Computed values

GGA-PBE predicts that BiIn2GaSe6 (bismuth indium gallium selenide) (R3) (+1.8% shear, axes [11-20] and [0001]) has an electron band mass of 0.24 m_0.